First-principles data

At the DFT (LDA) level, monoclinic Ga4TeSeS2 (Pm) (remark: doubtful: it relaxed to a cell whose proportions differ from the given one's by over 8%) shows an electron effective mass of 0.30 m_e.
At the SevenNet-l3i5 (machine-learned potential) level, Br substituting for S in LiGaS2 (P-3m1) (1 in 18) shows a substitution energy E_sub of -0.35 eV.